DFT results

Q: What does DFT (LDA) give for AgAuCu4 (Amm2) (1 + 1 superlattice)?
A: The electronic DOS in a window of about ±0.4 eV centered on the Fermi energy is 0.282 states/eV per atom.

Q: What does BEEF-vdW give for ErIrSi3 (I4mm)?
A: The theoretical band gap Eg is 0.0 eV.

Q: What does DFT (r2SCAN) give for ZrNbVMn (P4/mmm) (superlattice with a 1 + 1 repeat)?
A: The mass density is 7.484 g/cm^3, the average nearest-neighbour interatomic distance is 2.654 Å, the length of lattice vector a is 4.240 Å, the unit-cell parameter c is 7.157 Å, the Nb–neighbour distance averaged over the 13 closest atoms is 2.865 Å and the V–neighbour distance averaged over the 13 closest atoms is 2.853 Å.

Q: What does DFT (PBEsol) give for MgHf2C (R-3m)?
A: The theoretical band gap Eg is 0.0 eV.

Task: estimate the r²SCAN+D3(BJ) result for LiTlBr2Cl2 (Cm) (superlattice with a 1 + 1 repeat).
Answer: volume per atom 26 Å³/atom

Task: estimate the PET-OMat-S (machine-learned potential) result for CeZrS4 (P4/mmm) (superlattice with a 1 + 1 repeat).
Answer: G_Hill 17.18 GPa, Hill-averaged Young's modulus 48.40 GPa and Poisson's ratio (Hill) 0.408

Q: What does DFT (r2SCAN) give for MgIrRuCoC (Pmmm) (superlattice with a 1 + 1 repeat)?
A: The formation energy from the elements is 0.0 eV atom⁻¹.

Task: estimate the DFT (PBEsol) result for FeCoPd3 (R3m).
Answer: mass density 10.81 g/cm^3, average nearest-neighbour interatomic distance 2.590 Å, length of lattice vector a 2.679 Å, unit-cell parameter c 32.18 Å and Pd–neighbour distance averaged over the 12 closest atoms 2.676 Å

Task: estimate the WC result for Sc4AuCu2Cd (R-3m).
Answer: electronic DOS in a window of about ±0.4 eV centered on the Fermi energy 0.901 states/eV per atom

Task: estimate the DFT (PBEsol) result for La2Y2GePTe2 (Cmmm) (3 + 3 superlattice).
Answer: theoretical band gap Eg 0.0 eV

Q: What does DFT (r2SCAN) give for ordered In0.5Ga0.5P0.5As0.25Sb0.25 (P-4) (superlattice with a 2 + 2 repeat)?
A: The formation energy from the elements is -0.3 eV atom⁻¹.

Task: estimate the hybrid DFT (HSE06) result for NbCo2 (Fd-3m).
Answer: electronic DOS in a window of about ±0.4 eV centered on the Fermi energy 0.840 states/eV per atom

Task: estimate the DFT (PBEsol) result for BaSrRuNbO6 (R-3m) (superlattice with a 2 + 2 repeat).
Answer: total magnetic moment per atom 0.1 μB per atom

Q: What does MS2 give for ZrHf2Se (Cmcm)?
A: The theoretical band gap Eg is 0.0 eV.

Q: What does OFR2 give for Mo (Im-3m)?
A: The electronic DOS in a window of about ±0.4 eV centered on the Fermi energy is 0.653 states/eV per atom.

Q: What does PBEsol+D3(BJ) give for wurtzite GeC (P63mc)?
A: The elastic modulus C44 is 117.0 GPa, the Poisson's ratio (Hill) is 0.172, the empirically estimated Vickers hardness is 22.27 GPa, the longitudinal acoustic velocity (polycrystalline average) is 7.939 km/s, the polycrystalline shear wave velocity is 4.996 km/s and the elastic Debye temperature θD is 717.3 K.